Calculated properties

Crystal; Case; Method; Remark; Result
gas-phase reaction Al(CH3CH(CH2)CH3)3 → AlH(CH3CH(CH2)CH3)2 + CH3C(CH2)CH3; -; PBE0-D3(BJ); "the same calculation in ωB97M-V missed its lab check on main-group barriers; the saddle lies below the separated products"; "ΔH‡(298 K), single step 99.1 kJ/mol; ΔS‡(298 K, 1 bar), single step 1 J/(mol K)"
gas-phase reaction BH2(NHtBu) → BH + tBuNH2; -; PBE0-D3(BJ); "not checked against measurements; the saddle lies below the separated products"; "one-step activation enthalpy at 298 K 429.2 kJ/mol; one-step activation entropy at 298 K and 1 bar 7 J/(mol K)"
insertion reaction SiH₂Cl₂ + SiCl₂ → SiHCl₂SiHCl₂ in the gas phase; -; r2SCAN-D4//ωB97X-D3(BJ); the same calculation in ωB97M-V missed its lab check on activation energies; enthalpy of activation at 298 K (singlet pathway, from separated reactants) 43.1 kJ/mol
gas-phase reaction RuCp(allyl)(CO) + H2 → RuCpH(CO) + propene; -; ωB97M(2)//PBE0-D3(BJ); "not checked against measurements; oxidative addition wasn't searched"; apparent enthalpy barrier of the single step at 298 K, relative to infinitely separated reactants 200.7 kJ/mol
gas-phase reaction Si(CH3)3(N(C(CH3)(NCH3))(CH3)) → Si(CH2)(CH3)(N(C(CH3)(NCH3))(CH3)) + CH4; -; rev-vdW-DF2//PBE0-D3(BJ); the same calculation in ωB97M-V missed its lab check on main-group barriers; ΔH‡(298 K), single step 289.4 kJ/mol
the gas-phase reaction CoCp2 + Si(OH)(NH2)3 → Co(OSi(NH2)3)Cp + CpH; "second reactant: a molecular model of a silanol on nitride; surface modeled: silicon nitride"; r2SCAN-D4//ωB97X-D3(BJ); "not checked against measurements; the saddle lies below the separated products; another of the model's groups binds in the highest saddle, which may lie too low; part of the path wasn't followed, so the barrier may be higher"; enthalpy of activation at 298 K (doublet pathway, from separated reactants) 75.9 kJ/mol
gas-phase reaction AsH2Br → AsH + HBr; -; ωB97M-V; "not checked against measurements; spin-contaminated; the products need a change of spin"; "one-step activation enthalpy at 298 K 227.7 kJ/mol; activation Gibbs energy ΔG‡ at 298 K and 1 bar for a single step 223 kJ/mol; activation Gibbs energy ΔG‡ at 500 K and 1 bar for a single step 219 kJ/mol; activation Gibbs energy ΔG‡ at 700 K and 1 bar for a single step 216 kJ/mol; one-step activation entropy at 298 K and 1 bar 17 J/(mol K)"
the gas-phase ligand exchange TiCpCl3 + Si2H6 → TiHCpCl2 + SiH3SiH2Cl; -; ωB97M-V//ωB97X-D3(BJ); not checked against measurements; enthalpy of activation at 298 K (singlet pathway, from separated reactants) 105.2 kJ/mol